Computed values

## Nd (0001) (P6_3/mmc) deposited on ScPd3 (111) (Pm-3m)
r2SCAN+rVV10 results
work of interfacial separation: 3.20 J m⁻²
shortest film–substrate distance: 2.70 Å
contact potential difference: -1.14 eV